Calculated properties

H_i near the interfaces of the Hf0.5Zr0.5O2/SiO2/Si(001) stack, 2.3 Å into amorphous Hf0.5Zr0.5O2 from interface 2, the first SiO2/Hf0.5Zr0.5O2 interface, bonded to 1 O at charge +1 and to 2 Hf at charge -1 by HSE06 (remark: one site in one model; the H stays a proton, with its electrons on the stack's own atoms; this method missed its lab check) → a_iso (91Zr, atom with the most spin, q = 0) -97.5 MHz